DFT results

initially clean asymmetric-dimer Si(100)-p(2×2) with F added to a coverage of 5.1 × 10¹⁴ atoms/cm², recoil ejection of SiF from the surface, 8.243 eV center-of-mass recoil of SiF along the outward normal, with its Si atom 1.51 Å below the highest atom and 3 Si-Si bonds to the substrate, cell area 1.18 nm², T = 0 K, one trajectory
functional: r²SCAN molecular dynamics
E_kin,⊥(SiF) at t = 9.11 fs: 7.25 eV
E_kin,⊥(SiF) at t = 19.12 fs: 5.14 eV
E_kin,⊥(SiF) at t = 31.21 fs: 3.27 eV
E_kin,⊥(SiF) at t = 46.28 fs: 2.42 eV
E_kin,⊥(SiF) at t = 62.44 fs: 1.87 eV
E_kin,⊥(SiF) at t = 83.3 fs: 1.27 eV